Calculated properties

1. P hop across Si-O-Si unit no. 7 (126°), along Si(IV)-O-Si(IV), in SiO₂ glass (model A, total charge +1): HSE06 energy of formation relative to the atom in the silicon crystal and an identically charged host -1.06 eV